First-principles data

crystal	space group	functional	remark	energy relative to the composition-weighted average of FeCo2Ni and FePt2Ni in their R3m forms [meV per atom]
FeCoPtNi	R3m, no. 160	PBEsol	doubtful: it includes the strain energy of another functional's geometry	51.65
Fe2CoPt3Ni2	R3m, no. 160	PBE	doubtful: the cell and its end members may not have kept one structure	28.25